Q: What does DFT-PBEsol give for Ca4N2HCl [R-3m] (remark: doubtful)?
A: The hole mass (harmonic mean over directions) is 2.717 m_e.

Task: estimate the DFT (r2SCAN) result for In1 S2 Sc1 [P63/mmc] (-1.5% biaxial strain parallel to (0001)).
Answer: energy relative to the unstrained cell 3.637 meV/atom and mean in-plane stress, positive in tension -1.767 GPa

Q: What does hybrid DFT (HSE06) give for Au1 Pt1 Ti2 [P4/mmm]?
A: The computed band gap is 0.00 eV.

Q: What does hybrid DFT (HSE06) give for ordered Sn0.25Si0.25Ge0.5 [R3m] (pressurized to 0.5 GPa) (remark: doubtful)?
A: The computed band gap is 0.28 eV.

Q: What does DFT-PBEsol give for Ni1 Ru1 W2 [P4/mmm]?
A: The bulk modulus is 309 GPa.

Q: What does DFT (LDA) give for Ba2Zn [I4/mmm]?
A: The computed band gap is 0.00 eV.

Q: What does DFT (r2SCAN) give for Ir1 Mn1 Ni1 Pt1 [Pmmm]?
A: The lowest optical phonon at the zone centre (negative if imaginary) is 114.4 cm⁻¹.

Task: estimate the DFT (r2SCAN) result for ordered Hf0.5Zr0.5O [P321].
Answer: density of states within about 0.4 eV of the Fermi level 0.042 states/eV per atom, highest zone-centre vibration of the computed cell 549.1 cm⁻¹ and energy of mixing from ZrO and HfO in the P-62m structure 1.873 meV/atom

Q: What does hybrid DFT (HSE06) give for As2 Ca1 Cu4 [R-3m]?
A: The volume is 16.3 Å³ per atom.

Task: estimate the hybrid DFT (HSE06) result for ordered MgSe0.8Te0.2 [R3m].
Answer: density 3.381 g/cm³, mean distance to the nearest neighbour 2.594 Å, lattice constant a 4.279 Å, lattice constant c 52.51 Å and mean distance from the Mg site to its 4 nearest neighbours 2.624 Å

Task: estimate the hybrid DFT (HSE06) result for Se1 Sn3 Te2 [Immm] (with the lattice vectors of Pb3SeTe2).
Answer: computed smallest direct gap 0.260 eV

Q: What does SevenNet-0 (machine-learned potential) give for ZrMnCoGe [F-43m] (-1.5% biaxial strain in the (001) plane) (remark: without LO-TO splitting)?
A: The top optical phonon is 209 cm⁻¹.

Task: estimate the MS-PBEl result for Ag1 Ba1 Sr1 Zn1 [F-43m].
Answer: volume 32.8 Å³ per atom

Q: What does DFT (r2SCAN) give for Cl1 Hg1 I3 Pb2 [Cm] (remark: doubtful: the cell and its end members may not have kept one structure)?
A: The energy of mixing from HgPb2Cl4 and HgPb2I4 in the C2/m structure is 8.739 meV/atom.

Task: estimate the DFT-PBEsol result for Ag1 Cu1 Si1 [F-43m].
Answer: bulk modulus 117 GPa

Q: What does hybrid DFT (HSE06) give for In2 N4 Sc1 Y1 [Pm]?
A: The computed smallest direct gap is 2.104 eV.